Task: estimate the PBE+D3(BJ) result for LaZrBr2 [R3m] (-0.5% biaxial strain in the (0001) plane) (remark: doubtful: the average over energy may be far from the value at the Fermi level itself, and can even change the other way).
Answer: density of states N(E) averaged over approximately E$_{F}$ ± 0.2 eV 1.112 states/eV per atom

Task: estimate the optB88-vdW result for ZrPd5 [F-43m].
Answer: density of states N(E) averaged over approximately E$_{F}$ ± 0.2 eV 0.728 states/eV per atom

Q: What does DFT-PBEsol give for HfTi$_{2}$TaSi$_{4}$ [Pmmm] (under 16 GPa)?
A: The density of states N(E) averaged over approximately E$_{F}$ ± 0.2 eV is 0.488 states/eV per atom.

Task: estimate the DFT-r2SCAN result for B2 YMg.
Answer: density of states N(E) averaged over approximately E$_{F}$ ± 0.2 eV 1.119 states/eV per atom and average v$_{F}$ 3.444 10⁵ m/s

Task: estimate the DFT-PBEsol result for rock-salt InAs.
Answer: density of states N(E) averaged over approximately E$_{F}$ ± 0.2 eV 0.563 states/eV per atom and average v$_{F}$ 8.488 10⁵ m/s

Q: What does DFT-PBEsol give for Cu$_{2}$Cr$_{2}$PAs [P4mm]?
A: The density of states N(E) averaged over approximately E$_{F}$ ± 0.2 eV is 0.484 states/eV per atom, the near-E$_{F}$ spin polarization is -0.84 % and the largest on-site spin moment is 2.355 Bohr magnetons.

Task: estimate the DFT-r2SCAN result for TiNb$_{2}$CN$_{2}$ [P3m1] (uniaxially strained by +1.2% along [11-20]).
Answer: density of states N(E) averaged over approximately E$_{F}$ ± 0.2 eV 0.452 states/eV per atom, strain energy 1.381 meV atom⁻¹ and σ (uniaxial, tension positive) 3.770 GPa

Task: estimate the vdW-DF-C09 result for TiTaAl4 [Amm2] (-3% uniaxial strain along [010]).
Answer: density of states N(E) averaged over approximately E$_{F}$ ± 0.2 eV 0.425 states/eV per atom

Task: estimate the rSCAN result for TiMoGe2 [P-6m2] (+2.4% biaxial strain in the (0001) plane, other dimensions held).
Answer: density of states N(E) averaged over approximately E$_{F}$ ± 0.2 eV 0.639 states/eV per atom and average v$_{F}$ 3.651 10⁵ m/s

Q: What does DFT-PBE give for Mn [Fm-3m] (remark: doubtful)?
A: The density of states N(E) averaged over approximately E$_{F}$ ± 0.2 eV is 1.492 states/eV per atom, the average v$_{F}$ is 3.981 10⁵ m/s, the Voigt–Reuss–Hill shear modulus is 135.2 GPa, the polycrystalline Young's modulus (Hill) is 350.1 GPa, the elastic stiffness c11 is 404.0 GPa and the elastic stiffness c12 is 224.1 GPa.
Experiment gives Mn (I-43m) a shear modulus of 76.5 GPa and a Young's modulus of 197.7 GPa (polycrystal, 298 K).

Task: estimate the DFT-PBE result for BaSi [Cmcm].
Answer: density of states N(E) averaged over approximately E$_{F}$ ± 0.2 eV 0.326 states/eV per atom

Task: estimate the r²SCAN+rVV10 result for Y3InO [Pm-3m].
Answer: density of states N(E) averaged over approximately E$_{F}$ ± 0.2 eV 0.578 states/eV per atom, Voigt–Reuss–Hill shear modulus 52.81 GPa, polycrystalline Young's modulus (Hill) 132.3 GPa, elastic stiffness c11 157.5 GPa, elastic stiffness c12 55.00 GPa and elastic stiffness c44 53.88 GPa

Task: estimate the DFT-PBEsol result for FePtNi6 [P4/mmm] (+0.5% biaxial strain in the (110) plane).
Answer: density of states N(E) averaged over approximately E$_{F}$ ± 0.2 eV 1.254 states/eV per atom, near-E$_{F}$ spin polarization -62.29 %, largest on-site spin moment 2.818 Bohr magnetons, strain energy 0.696 meV atom⁻¹ and mean in-plane stress σ$_{∥}$ (positive = tensile) 2.182 GPa

Task: estimate the DFT-PBEsol result for TaTiRe2 [P2/m] (-1.5% biaxial strain in the (001) plane, other dimensions held).
Answer: density of states N(E) averaged over approximately E$_{F}$ ± 0.2 eV 0.494 states/eV per atom, strain energy 14.39 meV atom⁻¹ and mean in-plane stress σ$_{∥}$ (positive = tensile) -10.29 GPa

Task: estimate the PW91 result for ordered W$_{0.5}$Mo$_{0.5}$ [Cmmm] (ε$_{biax}$ = -1% in the (010) plane).
Answer: density of states N(E) averaged over approximately E$_{F}$ ± 0.2 eV 0.539 states/eV per atom and average v$_{F}$ 7.547 10⁵ m/s

Q: What does AM05 give for TaVCo$_{6}$ [P-6m2]?
A: The density of states N(E) averaged over approximately E$_{F}$ ± 0.2 eV is 0.961 states/eV per atom.